- yttrium indium gallium oxide Y$_2$InGa$_3$O$_9$ (P6$_3$cm), temperature: 300: Boltzmann equation in r2SCAN r2SCAN direction-averaged lattice thermal conductivity κ$_L$ at 300 K 10.5 W m⁻¹ K⁻¹, lattice thermal conductivity along the least conductive direction at 300 K (BTE, r2SCAN) 9.28 W m⁻¹ K⁻¹, κ$_{ph}$ anisotropy ratio (max/min, 300 K, r2SCAN-BTE) 1.40, mean fractional phonon linewidth at T = 300 K from r²SCAN Boltzmann transport calculations 2.64 %, fractional contribution of intermode tunnelling to κ$_{ph}$ at T = 300 K from the phonon Boltzmann equation in r2SCAN 6.75 %
- lutetium copper oxide LuCu$_2$O$_4$ (C2/c), temperature: 300: Boltzmann equation in the hybrid HSE06 HSE06 average phonon linewidth-to-frequency ratio at 300 K 1.1 %, wave-like tunneling fraction of κ$_L$ at 300 K from the Boltzmann transport equation with HSE06 2.20 %
- chalcopyrite ZnSiSb$_2$: DFT (r2SCAN) ρ 5.09 g/cm3, energy above the lowest-energy combination of other phases 45 meV atom⁻¹, cohesion energy 2.84 eV per atom
- intermetallic Zr$_5$Cu$_4$ (100) (I4/mmm): DFT (r2SCAN) WF 3.95 eV